First-principles data

ullmannite-type IrSbSe in P213 / HSE06 hybrid DFT / electronic dielectric constant 14.5 / refractive index n 3.81 / birefringence magnitude 0.000 / normal-incidence reflectance below the band gap 0.341 / electronic part of the polarisability (αel) 11.8 Å³ per formula unit
SrHfAs2O8 in C2/m / HSE06 hybrid DFT / electronic dielectric constant 2.94 / refractive index n 1.71 / birefringence magnitude 0.017 / normal-incidence reflectance below the band gap 0.069 / electronic part of the polarisability (αel) 16.7 Å³ per formula unit
La2P3N7 in C2/c / r2SCAN meta-GGA / electronic dielectric constant 5.22 / lattice contribution to the static dielectric constant 9.26 / refractive index n 2.29 / birefringence magnitude 0.071 / normal-incidence reflectance below the band gap 0.153 / electronic part of the polarisability (αel) 20.8 Å³ per formula unit
FeLaGe2O7 in P2_1/c / r2SCAN+U and HSE06 / electronic dielectric constant 3.71 / lattice contribution to the static dielectric constant 7.67 / refractive index n 1.93 / birefringence magnitude 0.102 / normal-incidence reflectance below the band gap 0.100 / electronic part of the polarisability (αel) 16.2 Å³ per formula unit
Sr4Sb6O19 in I23 / r2SCAN meta-GGA / electronic dielectric constant 3.41 / lattice contribution to the static dielectric constant 7.20 / refractive index n 1.85 / birefringence magnitude 0.000 / normal-incidence reflectance below the band gap 0.088 / electronic part of the polarisability (αel) 43.9 Å³ per formula unit
Cr2MnS4 in C2/m / r2SCAN and PBEsol+U / electronic dielectric constant 10.6 / lattice contribution to the static dielectric constant 5.86 / refractive index n 3.26 / birefringence magnitude 0.407 / normal-incidence reflectance below the band gap 0.281 / electronic part of the polarisability (αel) 22.2 Å³ per formula unit
In2Zn3Te6 in R3 / r2SCAN and r2SCAN+rVV10 / electronic dielectric constant 8.37 / lattice contribution to the static dielectric constant 2.98 / refractive index n 2.89 / birefringence magnitude 0.011 / normal-incidence reflectance below the band gap 0.237 / electronic part of the polarisability (αel) 58.8 Å³ per formula unit
PrKSiS4 in P2_1 / HSE06 hybrid DFT / electronic dielectric constant 4.27 / refractive index n 2.07 / birefringence magnitude 0.239 / normal-incidence reflectance below the band gap 0.121 / electronic part of the polarisability (αel) 22.0 Å³ per formula unit
Sn2HfF8 in C2/m / HSE06 hybrid DFT / electronic dielectric constant 2.67 / refractive index n 1.64 / birefringence magnitude 0.048 / normal-incidence reflectance below the band gap 0.058 / electronic part of the polarisability (αel) 15.7 Å³ per formula unit
NaGdTiO4 in Pbcm / r2SCAN and HSE06 (remark: has imaginary modes) / electronic dielectric constant 3.87 / refractive index n 1.97 / birefringence magnitude 0.085 / normal-incidence reflectance below the band gap 0.106 / electronic part of the polarisability (αel) 10.3 Å³ per formula unit / maximum polar LO phonon wavenumber 922 cm-1
Ba3Zn6Si4TeO20 in C2/m / HSE06 hybrid DFT / electronic dielectric constant 3.07 / refractive index n 1.75 / birefringence magnitude 0.030 / normal-incidence reflectance below the band gap 0.075 / electronic part of the polarisability (αel) 44.0 Å³ per formula unit
quadruple perovskite Fe4Cu3TbO12 / HSE06 hybrid DFT / electronic dielectric constant 7.81 / refractive index n 2.79 / birefringence magnitude 0.000 / normal-incidence reflectance below the band gap 0.224 / electronic part of the polarisability (αel) 33.1 Å³ per formula unit